Crystal & Space group & Case & Method & Remark & Result \\
\hline
gas-phase dissociative electron attachment e⁻ + Hf(OMe)4(CO) → Hf(OMe)3(CO)⁻ + OCH3 & - & - & B2GP-PLYP-D3(BJ)//ωB97X-D3(BJ) & not checked against measurements & thermodynamic energy threshold E$_{thr}$ at 0 K 3.92 eV \\
phosphosilicate glass (PSG) with P:Si = 1:8 (Si$_{32}$P$_4$O$_{74}$ model) & - & one Ar atom, at the migration bottleneck of one glass model, inside a ring with 11 Si, 1 P and 12 O members, centred 2.11 Å from the nearest atom before gas insertion, tightest contact 2.59 Å from guest Ar to host O & r2SCAN+rVV10 & not checked against measurements; the glass is a bond-switching model & overall permeation barrier along the optimal minimum-energy path (MEP) through the glass, referenced to the isolated gas species 1.00 eV; overall diffusion barrier along the optimal minimum-energy path (MEP) through the glass, referenced to the lowest-energy site 1.27 eV; zero-point vibrational energy correction to the permeation barrier height 0.02 eV \\
initially bare Si0.5Ge0.5(100), with buckled dimers (p(2×2)), after adsorbing 9.8 F per nm² & - & surface unit cell of 1.23 nm² & r2SCAN+rVV10 & a rebuilt layer, which a real surface needn't reach; one random arrangement of the alloy; this method missed its lab check on level shifts & VBM of the upper half of the slab vs. vacuum -6.22 eV; CBM of the slab's upper half vs. vacuum -5.20 eV \\
a shorted capacitor of wurtzite GaN (0001) between N-ended MoN(0001) electrodes & - & 8 cation planes thick, NiAs-type MoN strained to fit the film, abrupt single-domain model & PBEsol on r2SCAN+rVV10 geometries & not checked against measurements; an electrode reconstructed; carriers spilled into the film in r2SCAN+rVV10, so barriers and fields reflect a pinned band edge, not the interface & E$_z$ in the film (+z along the out-of-plane polarization) 11.9 MV/cm \\
bare Cu(111) slab & - & reaction RuO4 → RuO3* + O* at a full inhibitor layer of diethyl sulfide (bound by Et2S → C4H9S* + ½ H2; 2.7 per nm²), surface cell area 1.48 nm², p = 10 Pa & transition-state theory on r2SCAN+rVV10 & not checked against measurements; from a constrained structure, not a true saddle; the inhibitors move aside, over an unknown barrier; the product can fall back, so it assumes a further step that takes 1 s; with estimated vibrations & base-10 logarithm of the per-site net rate in s⁻¹ at 150 °C, assuming no competing reactions -4.6; base-10 logarithm of the per-site net rate in s⁻¹ at 250 °C, assuming no competing reactions -3.6; base-10 logarithm of the per-site net rate in s⁻¹ at 350 °C, assuming no competing reactions -2.9 \\
bare Ru(0001) slab & - & reaction Ti(NMe2)4 → C8H23N4Ti* + H* (by C-H scission; Ti(NMe2)4 = tetrakis(dimethylamido)titanium) at a full inhibitor layer of butanethiol (bound by BuSH → C4H9S* + ½ H2; 5.7 per nm²), less one molecule per cell,, surface cell area 1.57 nm², p = 10 Pa & transition-state theory on optB88-vdW//r2SCAN+rVV10 & not checked against measurements; a product has no bond to the surface, and might desorb; an unconfirmed saddle; assumes that the H is carried off; with estimated vibrations & base-10 logarithm of the per-site net rate in s⁻¹ at 150 °C, assuming no competing reactions -21.9; base-10 logarithm of the per-site net rate in s⁻¹ at 250 °C, assuming no competing reactions -19.0; base-10 logarithm of the per-site net rate in s⁻¹ at 350 °C, assuming no competing reactions -17.0 \\
free-standing Hf$_{0.5}$Zr$_{0.5}$O$_2$ slab (parent phase: tetragonal P42/nmc, orientation: (110), cation layers: 4) & - & indices based on a 3.6 × 3.6 × 5.2 Å unit cell, Hf and Zr ordered on alternate planes, no adsorbates, symmetry fixed & LDA on r2SCAN+rVV10 geometries & not checked against measurements; keeps its phase only while its symmetry is held & γ$_{surf}$ (mean of both faces) 2.39 J/m²; energy above the bulk monoclinic (P21/c) polymorph 1062.5 meV per cation; magnitude of the vacuum-level offset between the two faces 0.00 eV \\
wurtzite ZnO & P63mc & Ga on Zn's site next to a vacancy of Zn, charge 0, spin 1/2, about C1 symmetry, nucleus: Zn with 4 O at 1.93 to 2.00 Å, 2.0 Å from the atom with the most spin & HSE06 & - & C$_Q$(⁶⁷Zn) 17.2 MHz; electric field gradient asymmetry parameter 0.48; net spin within the atom's Voronoi cell 0.005 electrons; N$_s$↑ − N$_s$↓ in the atom's PAW sphere -0.005 electrons; p-projected spin magnetization within the atom's PAW sphere -0.006 electrons; d-projected spin magnetization within the atom's PAW sphere 0.016 electrons \\
aq. H$_2$O$_2$ oxidation of Ge(SiH$_3$)(OH)$_2$-SiH$_3$ (Ge-Si bond, SiGe cluster model) & - & explicit solvation by 3 extra waters, 1 molar etchant, oxidation in more than one elementary step & ωB97M-V/SMD//B3LYP-D4 & this method missed its lab check; ωB97M-V's barriers for Ge and SiGe are far above those from measured etch rates & maximum Gibbs energy rise from the reactants or any minimum to a later transition state at 25 °C 84.9 kJ mol⁻¹; log10 of the reaction rate per bond in 1/s from the Eyring equation at 25 °C with 1 M etchant -2.1; log_10 of the per-bond second-order Eyring rate constant (M⁻¹ s⁻¹) at 25 °C in the dilute limit -2.1 \\
amorphous Ga-Zn-O with Ga:Zn = 2:1 & - & O atom (bonded to 2 Ga and 1 Zn; 2.93 Å from the defect) at an O vacancy (charge +2; the missing O was bonded to 3 Ga; nearest metals Ga at 2.4 Å, Ga at 2.5 Å, Ga at 2.6 Å, Ga at 2.8 Å and Zn at 3.0 Å) & LAK on r2SCAN geometries & such values missed their lab check; a learned potential made the glass; includes a lasting rearrangement of the glass & NQCC C_Q for ¹⁷O 5.20 MHz \\
SiFCH$_3$* dissociation to CH$_3$* + SiF* on Si-terminated MoSi$_2$(112) (tetragonal phase) & - & - & harmonic transition-state theory on rev-vdW-DF2 & this method missed its lab check on barriers & log10 of the forward rate constant in s⁻¹ at 200 °C 0.6; log10 of the forward rate constant in s⁻¹ at 300 °C 2.7; log10 of the forward rate constant in s⁻¹ at 400 °C 4.2 \\
gaseous SiCl2(NEtMe) & - & name: dichloro(ethylmethylamido)silicon & binary-encounter-Bethe (BEB) theory on Hartree-Fock orbitals with an ωB97M-V threshold & not checked against measurements & electron-impact ionization rate constant (Maxwellian EEDF, T$_e$ = 2 eV) 5.1e-16 m³/s; electron-impact ionization rate constant (Maxwellian EEDF, T$_e$ = 3 eV) 3.7e-15 m³/s; electron-impact ionization rate constant (Maxwellian EEDF, T$_e$ = 5 eV) 2.4e-14 m³/s; electron-impact ionization rate constant (Maxwellian EEDF, T$_e$ = 10 eV) 1.3e-13 m³/s \\
bixbyite indium oxide & Ia$\bar{3}$ & carbon substitutional on oxygen & DD-RSH-CAM & - & shortest C–O separation, defect charge +4 1.28 angstrom; off-center displacement of C (charge state +4) 2.06 angstrom; shortest C–O separation, defect charge +2 1.31 angstrom; off-center displacement of C (charge state +2) 0.98 angstrom; shortest C–In separation, defect charge -1 2.14 angstrom; off-center displacement of C (charge state -1) 0.14 angstrom \\
C$_2$H$_4$ on the Si-terminated C49-TiSi$_2$(021) surface (a < c < b) & - & - & rev-vdW-DF2 & this method missed its lab check on binding energies & adsorption free energy in the harmonic approximation at 200 °C and 10 Pa 0.06 eV; adsorption free energy in the harmonic approximation at 300 °C and 10 Pa 0.31 eV; adsorption free energy in the harmonic approximation at 400 °C and 10 Pa 0.56 eV \\
OH-terminated amorphous Al$_2$O$_3$ (7.2 OH nm⁻²) & - & reaction Mo(CO)6 → Mo(CO)5* + CO at a full inhibitor layer of pyridine (bound by pyridine → pyridine*; 0.9 per nm²), surface cell area 1.11 nm², p = 10 Pa & transition-state theory on ωB97M-V//r2SCAN+rVV10 & not checked against measurements; one patch of a glass that a learned potential made; the slab has a lower form; with estimated vibrations & Arrhenius activation energy of the surface reaction starting from the adsorbed state at 250 °C 1.18 eV; log10 of the forward rate constant from the adsorbed state (s⁻¹) at 250 °C 0.9; log10 of the rate constant of the reverse reaction in s⁻¹ at 250 °C 6.3; log10 of the reactive sticking coefficient at 250 °C -7.5 \\
gas-phase dissociation SnCl3(NHtBu)⁻ → SnCl3 + NHtBu⁻ & - & - & ωB97M-V//ωB97X-D3(BJ) & not checked against measurements & D(0 K) 4.07 eV \\
post-reaction complex of the ligand exchange SnCl$_4$ + Al(C$_2$H$_5$)$_3$ → Sn(C$_2$H$_5$)Cl$_3$ + Al(C$_2$H$_5$)$_2$Cl in the gas phase & - & total electron spin 0 & ωB97X-D3(BJ) & - & tin–chlorine distance for the bond that the reaction cleaves 2.93 angstrom; Mayer bond order (MBO) of the Sn–Cl bond cleaved during the reaction 0.29; aluminum–carbon distance for the bond that the reaction cleaves 4.13 angstrom; Mayer bond order (MBO) of the Al–C bond cleaved during the reaction 0.00; Sn–C distance (bond formed in the reaction) 2.11 angstrom; Sn-C MBO (bond formed on reaction) 1.03 \\
gallium nitride & P6$_3$mc & O substituting for N at an IDB*-type inversion domain boundary on (10$\bar{1}$0), in the q = +1 charge state & HSE06 on r2SCAN geometries & not checked against measurements & segregation energy at the site closest to the fault plane (negative = bound) -0.197 eV \\
amorphous Ga-Zn-O with Ga:Zn = 1:1 & - & Ga atom (bonded to 4 O at 1.81 to 1.96 Å), no defects, quench #1 & r²SCAN & such values missed their lab check; a learned potential made the glass & gallium-71 quadrupolar coupling C_Q 24.6 MHz; quadrupolar asymmetry parameter η$_Q$ 0.72 \\
reaction Rh(acac)(cod)* → Rh(cod)* + acac* on Rh(111) precovered with 5.1 H per nm² & - & 1.57 nm² cell, acac: acetylacetonate, cod: 1,5-cyclooctadiene & harmonic transition-state theory on optB88-vdW//rev-vdW-DF2 & the same calculation in rev-vdW-DF2 missed its lab check on clean surfaces' barriers; DFT didn't follow the whole path; an earlier saddle may be higher; may be too fast, as any rise to the separated fragments isn't counted & log10 of the forward rate constant in s⁻¹ at 200 °C 10.0; log10 of the forward rate constant in s⁻¹ at 300 °C 10.7; log10 of the forward rate constant in s⁻¹ at 400 °C 11.1; log₁₀ of the reaction probability per gas-surface collision at 300 °C, without blocking by the layer 0.0 \\
O interstitial near the amorphous HfO$_2$/amorphous SiO$_2$ interface & - & 1.8 Å into the amorphous HfO2 from interface 2, bonded to 4 Hf at charge +2, bonded to 2 Hf + 1 Si at charge -2 & HISS & one site in one model; shallow levels aren't counted; includes a wider rearrangement of the stack; the defect moves or rebonds away from this site; its depth differs with its charge & equilibrium trap charge state with E$_F$ at E$_v$ of a-HfO$_2$ 2 e; equilibrium defect charge in the n-type limit, E$_F$ = E$_C$ of amorphous HfO$_2$ -2 e \\
decomposition of surface-bound SiHN(CH$_3$)$_2$ to SiN(CH$_3$)$_2$* and H* on Ru/Si-terminated CsCl-type RuSi (110) & - & - & RPBE//rev-vdW-DF2 & not checked against measurements & ΔE$_r$ (each adsorbed species calculated separately) -0.24 eV \\
dissociative electron ionisation of an isolated AuCl(CO) molecule giving neutral Au(CO), Cl⁺ and 2 outgoing electrons & - & - & CCSD(T)//ωB97X-D3(BJ) & not checked against measurements & thermodynamic energy threshold E$_{thr}$ at 0 K 17.50 eV \\
ZrPdSb & Pnma & crystal structure from r2SCAN, cell edges b, a, c in order of increasing length & r2SCAN + Boltzmann transport with a constant mean free path & this method missed its lab check & n$_H$(295 K) from the magnitude of the mean Hall coefficient 0.804 ×10²² cm⁻³; Hall-effect mobility at 295 K per nm of carrier mean free path 2.80 cm2/V·s \\
amorphous In-Ga-Zn-O (In:Ga:Zn = 1:1:2) & - & In atom (bonded to 4 O and 1 H; to 4 O without the defect; 2.15 Å from the defect) at interstitial H (charge -1; as H on metal; nearest metals Zn at 1.7 Å, Zn at 1.9 Å, In at 2.2 Å, Zn at 2.7 Å and Ga at 3.5 Å) & HSE06 on r2SCAN geometries & such values missed their lab check, which had only other elements; a learned potential made the glass; usually not the lowest form at this charge & nuclear quadrupole interaction constant C_Q(¹¹⁵In) -184 MHz \\
substitutional N at the O site in amorphous InGaZnO$_4$ quenched at 3 K/ps & - & oxygen position formerly bound to one gallium (1.84 Å) and two indium atoms (2.06, 2.12 Å) & HISS & a learned potential made the glass; not checked against measurements, and a related check on crystals missed; one site in one model & trap depth E$_c$ − E$_t$ (-/+) 1.55 eV; trap level E$_t$ − E$_v$ (-/+) 2.04 eV \\
(0001)-oriented wurtzite AlN between shorted (111)-oriented platinum electrodes & - & 16 cation layers, mismatch taken up by straining the fcc Pt, abrupt interfaces, no domain walls, layers counted from the electrode the polarization points away from & r2SCAN+rVV10 & not checked against measurements; an electrode reconstructed & average Bader charge of the cations in cation plane 1 2.40 e; average Bader charge of the cations in cation plane 2 2.40 e; average Bader charge of the cations in cation plane 3 2.40 e; average Bader charge of the cations in cation plane 4 2.40 e; average Bader charge of the cations in cation plane 5 2.40 e; average Bader charge of the cations in cation plane 6 2.40 e \\
OH-terminated amorphous SiO$_2$ (4.1 OH nm⁻²) & - & reaction O-H* + HfCpCl3 → O-HfCl3* + CpH (HfCpCl3 = trichloro(cyclopentadienyl)hafnium) at a full inhibitor layer of (dimethylamino)trimethylsilane (bound by SiMe3(NMe2) + H* → SiC3H9* + C2H7N; 2.8 per nm²), surface cell area 1.45 nm², p = 10 Pa & transition-state theory on rev-vdW-DF2//r2SCAN+rVV10 & not checked against measurements; a higher saddle may lie on the way; one patch of a glass that a learned potential made; the slab has a lower form; with estimated vibrations & base-10 logarithm of the per-site net rate in s⁻¹ at 150 °C, assuming no competing reactions -31.6; base-10 logarithm of the per-site net rate in s⁻¹ at 250 °C, assuming no competing reactions -26.1; base-10 logarithm of the per-site net rate in s⁻¹ at 350 °C, assuming no competing reactions -22.3 \\
tetragonal (P42/nmc) ZrO2 with Mg on 3.12% of the cation sites and compensating vacancies on 1.56% of the O sites & - & clamped to the polar phase's (001) plane at -3% biaxial strain, in its own lowest orientation, one quasi-random Zr31MgO63 cell & r²SCAN & the same calculation in r2SCAN+rVV10 missed its lab check & energy relative to the polar o-phase (Pca2_1) film -14.1 meV per formula unit \\
amorphous In-Ga-Zn-O (In:Ga:Zn = 2:1:2) & - & Zn atom (neighbours O at 1.98, 2.01, 2.06 and 2.11 Å; nearest metal In at 2.97 Å; 2.02 Å from the defect) at an O vacancy (charge +1; the missing O was bonded to 2 Ga and 1 Zn; nearest metals Ga at 1.7 Å, Zn at 2.0 Å, Ga at 2.3 Å, Zn at 3.0 Å and In at 3.1 Å) & r²SCAN & not checked against measurements; a learned potential made the glass; it may ionize in a larger cell; the isotropic part lacks core polarization; this form is never the stable one in HSE06 & A$_{iso}$(⁶⁷Zn) 21.3 MHz; ⁶⁷Zn hyperfine principal value (smallest in magnitude) 17.5 MHz; principal ⁶⁷Zn HFCC (middle in magnitude) 19.0 MHz; zinc-67 principal hyperfine parameter A of largest magnitude 27.4 MHz \\
Hf on Mo's site beside a vacancy of Te in free-standing monolayer 2H-MoTe2 & - & - & dielectric-dependent range-separated hybrid r2SCAN & such values missed their lab check & trap level E$_t$ − E$_v$ (0/+) 0.49 eV; trap depth E$_c$ − E$_t$ (0/+) 1.41 eV; CTL (+1/0) w.r.t. vacuum -4.91 eV; trap level E$_t$ − E$_v$ (-/0) 0.54 eV; trap depth E$_c$ − E$_t$ (-/0) 1.36 eV; CTL (0/-1) w.r.t. vacuum -4.86 eV \\
γ-InSe & R3m & interstitial N & HSE06 & a lower state may be missing; a charge may not be stable; this method missed its lab check & most positive thermodynamically stable charge state 1 e \\